At the HSE level, SrBe3O4 (P-62c) shows a calculated band gap of 5.72 eV.

According to r²SCAN, Hf4ZrNi15 (P4/mmm) has a calculated band gap of 0.00 eV.

According to DD-RSH-CAM with spin-orbit coupling, Sr3Al2N4 (Pnna) has a calculated band gap of 3.53 eV.

According to HSE, Hf7AsO16 (P1) has a calculated band gap of 3.08 eV.

According to HSE, pyrochlore gadolinium hafnate has a calculated band gap of 5.00 eV.

At the DD-RSH-CAM with spin-orbit coupling level, ScGaO3 (C2/m) shows a calculated band gap of 6.79 eV.

According to HSE, SrPb4Bi5Cu5O10Se5 (P4/n) has a calculated band gap of 0.89 eV.

At the HSE level, Ca3GdAgPd11O16 (Cm) shows a calculated band gap of 0.61 eV.

At the HSEsol level, K2Ba2(O2)3 (C2/m) shows a calculated band gap of 4.18 eV.

According to HSE06+D3, Cs3Li2CuTe3 (Cmme) has a calculated band gap of 2.22 eV.

According to HSE, CsNaLi6Si8O20 (C2/m) has a calculated band gap of 6.01 eV.

At the HSE06 with spin-orbit coupling level, Ba3Bi4O12 (Im-3m) shows a calculated band gap of 0.00 eV.

According to r2SCANh, Mg15BeSi16As32 (P-4) has a calculated band gap of 1.95 eV.

In experiments on RhBi (P63/mmc), the band gap is 0 eV (B8_1, a metal, no gap). At the r²SCAN level, NiAs-type RhBi shows a calculated band gap of 0.00 eV.

According to r2SCANh, PbCu16In8B7HSe31 (P1) has a calculated band gap of 1.04 eV.

At the r2SCAN+rVV10 level, CsVTeO5 (P21/c) shows a calculated band gap of 3.55 eV.